Calculations on the reaction dmap* → CH3N(CH3)CH2C(CH3)O* + H* on Ni/Si-terminated NiSi(111) (dmap: 1-dimethylamino-2-propoxide) with harmonic transition-state theory on rev-vdW-DF2 (remark: this method missed its lab check on barriers) yield a log10 of the forward rate constant in s⁻¹ (200 °C) of -0.5, a log10 of the forward rate constant in s⁻¹ (300 °C) of 1.8, a log10 of the forward rate constant in s⁻¹ (400 °C) of 3.5 and a log10 of the backward rate constant in s⁻¹ (300 °C, per site at unit coverages) of -1.3. Calculations on acetylacetonate transfer from adsorbed Al(acac) to the Ru(0001) surface to leave a bare Al adatom (acac: acetylacetonate) with harmonic transition-state theory on RPBE//rev-vdW-DF2 (remark: DFT didn't follow the whole path) yield a log10 of the forward rate constant in s⁻¹ (200 °C) of -0.1, a log10 of the forward rate constant in s⁻¹ (300 °C) of 2.2, a log10 of the forward rate constant in s⁻¹ (400 °C) of 3.8 and a log10 of the backward rate constant in s⁻¹ (300 °C, per site at unit coverages) of 9.6. With harmonic transition-state theory on rev-vdW-DF2, we obtain for the step MoH2* + H* → MoH* + H2* on the Si-terminated (112) facet of the tetragonal phase of MoSi2 (remark: this method missed its lab check on barriers; probably too high; only an estimate, as no saddle converged) a log10 of the forward rate constant in s⁻¹ (200 °C, per site at unit coverages) of 5.9, a log10 of the forward rate constant in s⁻¹ (300 °C, per site at unit coverages) of 7.8, a log10 of the forward rate constant in s⁻¹ (400 °C, per site at unit coverages) of 9.1 and a log10 of the backward rate constant in s⁻¹ (300 °C, per site at unit coverages) of 12.4. Calculations on SiHCH2CHCH2 dissociation into CH2CHCH2 and SiH on the Ni-terminated (100) surface of δ-Ni2Si (lattice axes b < a < c) with harmonic transition-state theory on rev-vdW-DF2 (remark: this method missed its lab check on barriers) yield a log10 of the forward rate constant in s⁻¹ (200 °C) of 6.0, a log10 of the forward rate constant in s⁻¹ (300 °C) of 7.2, a log10 of the forward rate constant in s⁻¹ (400 °C) of 8.1 and a log10 of the backward rate constant in s⁻¹ (300 °C, per site at unit coverages) of 6.9. With harmonic transition-state theory on rev-vdW-DF2, we obtain for the reaction AlH2(hfac)* → AlH(hfac)* + H* on Rh(111) (hfac: hexafluoroacetylacetonate) (remark: this method missed its lab check on barriers; the barrier may be too low, as DFT didn't follow the whole path) a log10 of the forward rate constant in s⁻¹ (200 °C) of 12.8, a log10 of the forward rate constant in s⁻¹ (300 °C) of 12.8, a log10 of the forward rate constant in s⁻¹ (400 °C) of 12.8, a log10 of the backward rate constant in s⁻¹ (300 °C, per site at unit coverages) of 6.1 and a log10 of the reaction probability per collision from the gas (300 °C) of 0.0. With harmonic transition-state theory on r2SCAN+rVV10//rev-vdW-DF2, we obtain for the reaction C6H6* → CHCHCHCHCHCH* on Ni(111) (remark: the same calculation in rev-vdW-DF2 missed its lab check on barriers) a log10 of the forward rate constant in s⁻¹ (200 °C) of 2.2, a log10 of the forward rate constant in s⁻¹ (300 °C) of 4.1, a log10 of the forward rate constant in s⁻¹ (400 °C) of 5.4, a log10 of the backward rate constant in s⁻¹ (300 °C) of 9.8 and a log10 of the reaction probability per collision from the gas (300 °C) of 0.0. Calculations on the reaction CH3CCH2* → CH2CCH2* + H* on Si-terminated tetragonal WSi2(112) with harmonic transition-state theory on r2SCAN+rVV10//rev-vdW-DF2 (remark: the same calculation in rev-vdW-DF2 missed its lab check on barriers) yield a log10 of the forward rate constant in s⁻¹ (200 °C) of 0.2, a log10 of the forward rate constant in s⁻¹ (300 °C) of 2.1, a log10 of the forward rate constant in s⁻¹ (400 °C) of 3.4 and a log10 of the backward rate constant in s⁻¹ (300 °C, per site at unit coverages) of 2.0. With harmonic transition-state theory on r2SCAN+rVV10//rev-vdW-DF2, we obtain for the reaction TiI* + H* → Ti* + HI* on Si-terminated TiSi(210) (axes b < c < a) (remark: the same calculation in rev-vdW-DF2 missed its lab check on barriers; probably too high; no saddle, and the path may rise further) a log10 of the forward rate constant in s⁻¹ (200 °C, per site at unit coverages) of -12.0, a log10 of the forward rate constant in s⁻¹ (300 °C, per site at unit coverages) of -7.3, a log10 of the forward rate constant in s⁻¹ (400 °C, per site at unit coverages) of -4.1 and a log10 of the backward rate constant in s⁻¹ (300 °C, per site at unit coverages) of 12.7. Calculations on the dissociation of adsorbed HCN into adsorbed CH and N on the Al/Rh-terminated RhAl(110) surface with harmonic transition-state theory on optB88-vdW//rev-vdW-DF2 (remark: the same calculation in rev-vdW-DF2 missed its lab check on barriers) yield a log10 of the forward rate constant in s⁻¹ (200 °C) of -5.0, a log10 of the forward rate constant in s⁻¹ (300 °C) of -1.9, a log10 of the forward rate constant in s⁻¹ (400 °C) of 0.3, a log10 of the backward rate constant in s⁻¹ (300 °C, per site at unit coverages) of 3.1 and a log10 of the reaction probability per collision from the gas (300 °C) of -8.4. Calculations on CCCCC* → CCC* + C2* on Mo(110) with harmonic transition-state theory on RPBE//rev-vdW-DF2 yield a log10 of the forward rate constant in s⁻¹ (200 °C) of 7.4, a log10 of the forward rate constant in s⁻¹ (300 °C) of 8.5, a log10 of the forward rate constant in s⁻¹ (400 °C) of 9.2 and a log10 of the backward rate constant in s⁻¹ (300 °C, per site at unit coverages) of 0.5. Calculations on the reaction CHNH* → CH* + NH* on Si-terminated ZrSi2(021) (axes c < a < b) with harmonic transition-state theory on r2SCAN+rVV10//rev-vdW-DF2 (remark: the same calculation in rev-vdW-DF2 missed its lab check on barriers) yield a log10 of the forward rate constant in s⁻¹ (200 °C) of 4.4, a log10 of the forward rate constant in s⁻¹ (300 °C) of 5.9, a log10 of the forward rate constant in s⁻¹ (400 °C) of 6.9 and a log10 of the backward rate constant in s⁻¹ (300 °C, per site at unit coverages) of -6.6. With harmonic transition-state theory on optB88-vdW//rev-vdW-DF2, we obtain for the fragmentation of adsorbed CHCCHCCH into CHCCH and CHC adspecies on Al-terminated RuAl(100) (remark: the same calculation in rev-vdW-DF2 missed its lab check on barriers; no saddle was found on the path) a log10 of the forward rate constant in s⁻¹ (200 °C) of -4.2, a log10 of the forward rate constant in s⁻¹ (300 °C) of -1.0, a log10 of the forward rate constant in s⁻¹ (400 °C) of 1.3 and a log10 of the backward rate constant in s⁻¹ (300 °C, per site at unit coverages) of 4.2. Calculations on the reaction Sc(Me-amd)Cp2* → ScCp2* + Me-amd* on Al/Sc-terminated Al3Sc(111) (Me-amd: N,N'-dimethylacetamidinate) with harmonic transition-state theory on RPBE//rev-vdW-DF2 (remark: only an estimate, as no saddle converged; the reactant is unbound in this method, so this means little) yield a log10 of the forward rate constant in s⁻¹ (200 °C) of 0.7, a log10 of the forward rate constant in s⁻¹ (300 °C) of 2.7 and a log10 of the forward rate constant in s⁻¹ (400 °C) of 4.1. Calculations on N loss from TiNF2* to give TiF2* and N* on N/Ti-terminated TiN(100) with harmonic transition-state theory on rev-vdW-DF2 (remark: this method missed its lab check on barriers) yield a log10 of the forward rate constant in s⁻¹ (200 °C) of -15.9, a log10 of the forward rate constant in s⁻¹ (300 °C) of -10.8, a log10 of the forward rate constant in s⁻¹ (400 °C) of -7.2 and a log10 of the backward rate constant in s⁻¹ (300 °C, per site at unit coverages) of 10.9. With harmonic transition-state theory on r2SCAN+rVV10//rev-vdW-DF2, we obtain for the reaction CH3CH2C(O)CHCCHC* → CH3CH2C(O)CHCCC* + H* on Ir(211) (remark: the same calculation in rev-vdW-DF2 missed its lab check on barriers) a log10 of the forward rate constant in s⁻¹ (200 °C) of 3.2, a log10 of the forward rate constant in s⁻¹ (300 °C) of 5.1, a log10 of the forward rate constant in s⁻¹ (400 °C) of 6.4 and a log10 of the backward rate constant in s⁻¹ (300 °C, per site at unit coverages) of 5.0. Calculations on the RhCl(CO)2(a) + H(a) → Rh(CO)2(a) + HCl(a) step at the silicon-terminated (011) plane of the MnP-type phase of RhSi (indexed with b < a < c) with harmonic transition-state theory on RPBE//rev-vdW-DF2 yield a log10 of the forward rate constant in s⁻¹ (200 °C, per site at unit coverages) of 5.3, a log10 of the forward rate constant in s⁻¹ (300 °C, per site at unit coverages) of 7.0, a log10 of the forward rate constant in s⁻¹ (400 °C, per site at unit coverages) of 8.2 and a log10 of the backward rate constant in s⁻¹ (300 °C, per site at unit coverages) of 8.1. With harmonic transition-state theory on optB88-vdW//rev-vdW-DF2, we obtain for the reaction AlH(CH3CH(CH3)O)* → Al(CH3CH(CH3)O)* + H* on Al-terminated γ-TiAl(110) (remark: the same calculation in rev-vdW-DF2 missed its lab check on barriers) a log10 of the forward rate constant in s⁻¹ (200 °C) of 7.6, a log10 of the forward rate constant in s⁻¹ (300 °C) of 8.5, a log10 of the forward rate constant in s⁻¹ (400 °C) of 9.2 and a log10 of the backward rate constant in s⁻¹ (300 °C, per site at unit coverages) of 8.4. With harmonic transition-state theory on RPBE//rev-vdW-DF2, we obtain for AlH(CH3)2* + TaF5* → AlH(CH3)2F* + TaF4* on Al3Ta(110) (Al termination) a log10 of the forward rate constant in s⁻¹ (200 °C, per site at unit coverages) of 6.5, a log10 of the forward rate constant in s⁻¹ (300 °C, per site at unit coverages) of 7.7, a log10 of the forward rate constant in s⁻¹ (400 °C, per site at unit coverages) of 8.6 and a log10 of the backward rate constant in s⁻¹ (300 °C, per site at unit coverages) of -0.1. With harmonic transition-state theory on rev-vdW-DF2, we obtain for the reaction BHCl2* → BHCl* + Cl* on Cu(111) (remark: this method missed its lab check on barriers) a log10 of the forward rate constant in s⁻¹ (200 °C) of 10.6, a log10 of the forward rate constant in s⁻¹ (300 °C) of 11.0, a log10 of the forward rate constant in s⁻¹ (400 °C) of 11.3, a log10 of the backward rate constant in s⁻¹ (300 °C, per site at unit coverages) of 9.7 and a log10 of the reaction probability per collision from the gas (300 °C) of -0.2. Calculations on the reaction Al(N(CH3)2)F* → Al(N(CH3)2)* + F* on Al/Ir-terminated IrAl(110) with harmonic transition-state theory on optB88-vdW//rev-vdW-DF2 (remark: the same calculation in rev-vdW-DF2 missed its lab check on barriers) yield a log10 of the forward rate constant in s⁻¹ (200 °C) of 0.6, a log10 of the forward rate constant in s⁻¹ (300 °C) of 2.9, a log10 of the forward rate constant in s⁻¹ (400 °C) of 4.6 and a log10 of the backward rate constant in s⁻¹ (300 °C, per site at unit coverages) of 11.9. Calculations on the fragmentation of adsorbed CH2NH into CH2 and NH adspecies on Si-terminated Mo5Si3(110) with harmonic transition-state theory on optB88-vdW//rev-vdW-DF2 (remark: the same calculation in rev-vdW-DF2 missed its lab check on barriers; a much lower path may exist) yield a log10 of the forward rate constant in s⁻¹ (200 °C) of -4.0, a log10 of the forward rate constant in s⁻¹ (300 °C) of -0.9, a log10 of the forward rate constant in s⁻¹ (400 °C) of 1.3, a log10 of the backward rate constant in s⁻¹ (300 °C, per site at unit coverages) of -5.9 and a log10 of the reaction probability per collision from the gas (300 °C) of -0.4. Calculations on the loss of the N(CH3)2 ligand from Al(N(CH3)2)(C2H5)* to form Al(C2H5)* and N(CH3)2* on the Al-terminated (110) surface of Al3Ti with harmonic transition-state theory on optB88-vdW//rev-vdW-DF2 (remark: the same calculation in rev-vdW-DF2 missed its lab check on barriers) yield a log10 of the forward rate constant in s⁻¹ (200 °C) of 5.4, a log10 of the forward rate constant in s⁻¹ (300 °C) of 6.8, a log10 of the forward rate constant in s⁻¹ (400 °C) of 7.8 and a log10 of the backward rate constant in s⁻¹ (300 °C, per site at unit coverages) of 8.5. With harmonic transition-state theory on rev-vdW-DF2, we obtain for the HfSi(210) surface reaction CHNH2* → CNH2* + H* (Si-terminated slab, cell edges b < c < a) (remark: this method missed its lab check on barriers) a log10 of the forward rate constant in s⁻¹ (200 °C) of 2.8, a log10 of the forward rate constant in s⁻¹ (300 °C) of 4.7, a log10 of the forward rate constant in s⁻¹ (400 °C) of 5.9 and a log10 of the backward rate constant in s⁻¹ (300 °C, per site at unit coverages) of 7.6. Calculations on the reaction SiH3CH3* → CH3* + SiH3* on Si-terminated NiSi2(111) with harmonic transition-state theory on RPBE//rev-vdW-DF2 (remark: the reactant is unbound in this method, so this means little) yield a log10 of the forward rate constant in s⁻¹ (200 °C) of -7.4, a log10 of the forward rate constant in s⁻¹ (300 °C) of -4.1 and a log10 of the forward rate constant in s⁻¹ (400 °C) of -1.8. Calculations on decomposition of adsorbed CoH(PF3)4 to adsorbed CoH(PF3)3 and adsorbed PF3 on Co/Si-terminated CoSi(100) with harmonic transition-state theory on r2SCAN+rVV10//rev-vdW-DF2 (remark: the same calculation in rev-vdW-DF2 missed its lab check on barriers; only an estimate, as no saddle converged; the slab's lower magnetic state isn't used) yield a log10 of the forward rate constant in s⁻¹ (200 °C) of 6.6, a log10 of the forward rate constant in s⁻¹ (300 °C) of 7.5, a log10 of the forward rate constant in s⁻¹ (400 °C) of 8.0 and a log10 of the reaction probability per collision from the gas (300 °C) of -2.9. With harmonic transition-state theory on rev-vdW-DF2, we obtain for the fragmentation of adsorbed Nb(CH3)2Cl into Nb(CH3)Cl and CH3 adspecies on Si-terminated NbSi2(10-12) (remark: this method missed its lab check on barriers; the surface itself rearranges) a log10 of the forward rate constant in s⁻¹ (200 °C) of 8.5, a log10 of the forward rate constant in s⁻¹ (300 °C) of 9.2 and a log10 of the forward rate constant in s⁻¹ (400 °C) of 9.8. Calculations on the reaction RuI* → Ru* + I* on Ru/Si-terminated CsCl-type RuSi(110) with harmonic transition-state theory on optB88-vdW//rev-vdW-DF2 (remark: the same calculation in rev-vdW-DF2 missed its lab check on barriers) yield a log10 of the forward rate constant in s⁻¹ (200 °C) of 6.9, a log10 of the forward rate constant in s⁻¹ (300 °C) of 7.9, a log10 of the forward rate constant in s⁻¹ (400 °C) of 8.5 and a log10 of the backward rate constant in s⁻¹ (300 °C, per site at unit coverages) of 11.1. With harmonic transition-state theory on RPBE//rev-vdW-DF2, we obtain for the reaction Ta((CH3)3CN)(N(CH3)2)(NH3)* → Ta((CH3)3CN)(HN(CH3)2)(NH2)* on N-terminated ε-TaN(10-11) a log10 of the forward rate constant in s⁻¹ (200 °C) of -1.2, a log10 of the forward rate constant in s⁻¹ (300 °C) of 1.3, a log10 of the forward rate constant in s⁻¹ (400 °C) of 3.0 and a log10 of the backward rate constant in s⁻¹ (300 °C) of -0.7. With harmonic transition-state theory on RPBE//rev-vdW-DF2, we obtain for Mo(NH3)(CO)2* → Mo(CO)2* + NH3* on the Mo/N-terminated β-Mo2N(001) surface (remark: the surface itself rearranges) a log10 of the forward rate constant in s⁻¹ (200 °C) of 2.9, a log10 of the forward rate constant in s⁻¹ (300 °C) of 4.8 and a log10 of the forward rate constant in s⁻¹ (400 °C) of 6.2. With harmonic transition-state theory on r2SCAN+rVV10//rev-vdW-DF2, we obtain for Ir(CH2CHCH2)(CO)2* → Ir(CO)2* + CH2CHCH2* on Si-terminated IrSi(011) (b < a < c) (remark: the same calculation in rev-vdW-DF2 missed its lab check on barriers) a log10 of the forward rate constant in s⁻¹ (200 °C) of 11.6, a log10 of the forward rate constant in s⁻¹ (300 °C) of 11.8, a log10 of the forward rate constant in s⁻¹ (400 °C) of 12.0 and a log10 of the backward rate constant in s⁻¹ (300 °C, per site at unit coverages) of 3.4. With harmonic transition-state theory on optB88-vdW//rev-vdW-DF2, we obtain for ligand loss from Al(CH3CH(CH2)CH3)2* to give Al(CH3CH(CH2)CH3)* and CH3CH(CH2)CH3* on aluminum/nickel-terminated NiAl(110) (remark: the same calculation in rev-vdW-DF2 missed its lab check on barriers; the saddle has no imaginary mode on a rigid slab) a log10 of the forward rate constant in s⁻¹ (200 °C) of 6.1, a log10 of the forward rate constant in s⁻¹ (300 °C) of 7.1, a log10 of the forward rate constant in s⁻¹ (400 °C) of 7.8 and a log10 of the backward rate constant in s⁻¹ (300 °C, per site at unit coverages) of 11.3. With harmonic transition-state theory on rev-vdW-DF2, we obtain for the fragmentation of adsorbed SiIN(CH3)2 into N(CH3)2 and SiI adspecies on Si-terminated TaSi2(10-12) (remark: this method missed its lab check on barriers) a log10 of the forward rate constant in s⁻¹ (200 °C) of 8.9, a log10 of the forward rate constant in s⁻¹ (300 °C) of 9.7, a log10 of the forward rate constant in s⁻¹ (400 °C) of 10.3 and a log10 of the backward rate constant in s⁻¹ (300 °C, per site at unit coverages) of 7.8.